Computed values

At the r2SCAN level, Ga₄P₃F₃ (Cm) shows a mean distance from the P site to its first shell of neighbours of 2.357 Å.